{"formula": "Sr2Co(CO3)F5", "sg": "P21/c", "xc": "r²SCAN+U", "electron mass 16° off the c-axis [m_e]": 28, "effective mass of electrons along the crystallographic b axis [m_e]": 31}
{"formula": "Na6RhF12", "sg": "P-1", "xc": "r²SCAN shifted to the HSE06 gap", "n(589 nm) at 40° from the a axis": 0.84, "index of refraction at 47° to the b-axis for a wavelength of 589 nm": 1.33, "refractive index (589 nm, 48° from c)": 1.36}
{"formula": "monoclinic CaAu2F12", "sg": "C2", "xc": "r²SCAN+rVV10 shifted to the HSE06 gap", "direct optical absorption onset E_onset at 1 μm⁻¹ [eV]": 4.25, "calculated absorption onset relative to the band gap [eV]": 0.11, "direct optical absorption onset E_onset at 10 μm⁻¹ [eV]": 4.60, "direct optical absorption coefficient α at λ = 589 nm [per μm]": 0.00, "limiting efficiency of a 0.5-micrometre-thick solar cell based on the direct absorption spectrum [%]": 0.0}
{"formula": "Na2I3Br6", "sg": "C2/c", "xc": "r²SCAN+rVV10", "unscreened plasma frequency [eV]": 1.61, "r.m.s. Fermi speed [×10⁵ m/s]": 3.19, "ρ0λ product [×10⁻¹⁶ Ω m²]": 63.2, "minimum plasma energy ħω_p [eV]": 0.44, "Drude plasma energy (maximum over directions) [eV]": 2.69, "figure of merit ρλ along the optimal transport axis [×10⁻¹⁶ Ω m²]": 23.4}
{"formula": "trigonal Cs3KAg2H6", "sg": "P-3m1", "xc": "r²SCAN+rVV10 shifted to the HSE06 gap", "static index of refraction (electronic only)": 1.80, "ion-clamped dielectric constant": 3.24, "index of refraction at 589 nm": 1.87, "Δn (long-wavelength limit)": 0.022, "birefringence Δn at 589 nm": 0.026, "constringence": 15}
{"formula": "orthorhombic BaSr2RhO5", "sg": "Immm", "xc": "r2SCAN", "calculated Eg^dir [eV]": 0.28}
{"formula": "Y8Sn3AsTe4", "sg": "R-3m", "xc": "r²SCAN+rVV10", "bulk modulus B0 [GPa]": 62}
{"formula": "orthorhombic Y3ZnSi2", "sg": "Pnma", "xc": "r2SCAN", "Y 4d PDOS per atom integrated over occupied states": 2.1, "occupied Y 4d band centre relative to EF [eV]": -1.94, "Zn 3d PDOS per atom integrated over occupied states": 9.9, "occupied Zn 3d band centre relative to EF [eV]": -7.72, "Si 3p PDOS per atom integrated over occupied states": 3.4, "occupied Si 3p band centre relative to EF [eV]": -2.33}